| crystal | space group | case | functional | result |
|---|---|---|---|---|
| monoclinic ordered Sn$_{0.1875}$Ge$_{0.1875}$Si$_{0.625}$ | Cm, #8 | - | PBEsol | average DOS within approximately ±0.4 eV of the Fermi level 0.087 states/eV per atom |
| rhombohedral Y$_4$CuZn$_2$Ga | R$\bar{3}$m, #166 | (11$\bar{2}$0) slab, 12.4 Å thick film | r2SCAN | E$_{surf}$ 1.13 J m-2 |